Computed values

Crystal; Space group; Case; Functional; Remark; Harmonic mean of the directional hole effective masses [m_e]
trigonal ordered GaTe0.25Se0.75; P3m1; uniaxial strain ε = -1.2% along [11-20]; PBE+D3(BJ); doubtful; 0.213